Simulation summary

TiCl₄ on an unpassivated rutile SnO₂(110) surface, non-dissociative adsorption, θ = 0.78 nm⁻²
functional: r2SCAN+rVV10
remark: partly dissociated, with a bond stretched by over 18%; at best metastable, as a reacted form is lower in r2SCAN+rVV10
shortest interfacial Cl-Sn bond, adsorbate Cl to substrate Sn: 2.47 Å
shortest interfacial Ti-O bond, adsorbate Ti to substrate O: 2.04 Å
largest Δd(Ti-Cl) on adsorption: 0.447 Å